We ran rev-vdW-DF2 on Zn(C₂H₅)₂ on Ir(111) with 6.8 preadsorbed Cl atoms per nm² (supercell area of 1.03 nm²) (remark: an adsorbed state may be short-lived; it may split as it lands) and found that its q_ads (Bader) is 0.49 e, its ΔΦ (after minus before adsorption) is -0.40 eV and its highest harmonic vibrational frequency of the adsorbate is 3066 cm-1.